Simulation summary

GaN (F-43m), [100] tensile deformation with full transverse and shear relaxation / r²SCAN / interatomic distance of the most elongated Ga-N neighbor pair at 27.5% strain in tension: 2.083 Å / interatomic distance of the most elongated Ga-N neighbor pair at 30% strain in tension: 2.101 Å / interatomic distance of the most elongated Ga-N neighbor pair at 32.5% strain in tension: 2.120 Å